pristine Co(0001), surface Co atom (bonded to 9 Co, and to Ti of the adsorbate; 0.2 Å below the adsorbate-free surface's top heavy atom) beside intact adsorbed TiCl4, θ = 1.19 nm⁻² by RPBE ΔSCF on r2SCAN+rVV10 geometries (remark: its lab check passed, but had no case like this; about the mean of a spin-split line) => ΔBE(Co 2p3/2) vs. the substrate peak 0.17 eV